Simulation summary

r2SCAN+rVV10 predicts that CuAlCr4Te8 (copper aluminum chromium telluride) in F-43m has a distance to the next valence band of its spin of 0.00 eV. r2SCAN+U+rVV10 predicts that KCo2ScCl8 (potassium cobalt scandium chloride) in C2/m has a distance to the next valence band of its spin of 0.04 eV. r2SCAN+rVV10 predicts that PuHICl in R3m has a distance to the next valence band of its spin of 0.00 eV. r2SCAN+U gives AlVMoO6 (aluminum vanadium molybdenum oxide) in P42nm a distance to the next valence band of its spin of 0.12 eV. r²SCAN gives LiYb2OsO6 in P21/c a distance to the next valence band of its spin of 0.05 eV. r2SCAN+U predicts that O3-LiFeO2 has a distance to the next valence band of its spin of 0.00 eV. r2SCAN+rVV10 predicts that Rb2LiCmI6 in Fm-3m has a distance to the next valence band of its spin of 0.00 eV. r2SCAN+U gives Li7Fe5O12 (lithium iron oxide) in C2 a distance to the next valence band of its spin of 0.02 eV. r2SCAN+rVV10 gives OsBr5 in P-1 a distance to the next valence band of its spin of 0.00 eV. r2SCAN+U+rVV10 predicts that MnAu2I4 (manganese gold iodide) in I-42m has a distance to the next valence band of its spin of 0.00 eV. r²SCAN predicts that GdCu2ScO4 (gadolinium copper scandium oxide) in P-3m1 has a distance to the next valence band of its spin of 0.00 eV. r2SCAN+U gives βII-Li2FeSiO4 a distance to the next valence band of its spin of 0.00 eV. r2SCAN+U+rVV10 gives CoFe2Br8 in C2/m a distance to the next valence band of its spin of 0.02 eV. r2SCAN+U gives Mg2VO2(BO3) in Pbam a distance to the next valence band of its spin of 0.00 eV. r2SCAN+U predicts that CaCrF5 (calcium chromium fluoride) in C2/c has a distance to the next valence band of its spin of 0.10 eV. r²SCAN gives SrCuZn(PO4)2 in P-1 a distance to the next valence band of its spin of 0.26 eV. r2SCAN+U predicts that Zn2VWO6 in P21/c has a distance to the next valence band of its spin of 0.07 eV. r²SCAN predicts that Ca5UN4 in C2/m has a distance to the next valence band of its spin of 0.03 eV. r²SCAN predicts that GdDyCu2O4 (gadolinium dysprosium copper oxide) in P-3m1 has a distance to the next valence band of its spin of 0.00 eV. r2SCAN+U+rVV10 gives KTiCl3 (potassium titanium chloride) in P1 a distance to the next valence band of its spin of 0.03 eV. r²SCAN gives Na3CuF7 (sodium copper fluoride) in Cm a distance to the next valence band of its spin of 0.00 eV. r2SCAN+U gives Ba2YFe3O8 in P4/mmm a distance to the next valence band of its spin of 1.08 eV. r2SCAN+rVV10 gives LiTlOsCl6 (lithium thallium osmium chloride) in P-31c a distance to the next valence band of its spin of 0.43 eV. r2SCAN+U+rVV10 predicts that Rb3Mn2I2Br5 in I4/mmm has a distance to the next valence band of its spin of 0.00 eV. r2SCAN+U predicts that Sr2FeSbO6 in P-1 has a distance to the next valence band of its spin of 0.18 eV. r2SCAN+U gives SnGeVO6 in P42nm a distance to the next valence band of its spin of 0.26 eV. r2SCAN+rVV10 predicts that La4MnSe7 (lanthanum manganese selenide) in Cm has a distance to the next valence band of its spin of 0.06 eV. r2SCAN+rVV10 predicts that Tl2Zn2CrSe4 (thallium zinc chromium selenide) in C2/m has a distance to the next valence band of its spin of 0.23 eV. r2SCAN+U+rVV10 predicts that Rb3Mn2I2Cl5 in I4/mmm has a distance to the next valence band of its spin of 0.00 eV. r2SCAN+U gives CsRb2UCl6 (cesium rubidium uranium chloride) in P21/c a distance to the next valence band of its spin of 0.00 eV. r2SCAN+rVV10 predicts that TlGdSiSe4 in P21 has a distance to the next valence band of its spin of 0.03 eV. r²SCAN predicts that Rb3Zn2PdF9 (rubidium zinc palladium fluoride) in P-3m1 has a distance to the next valence band of its spin of 0.14 eV.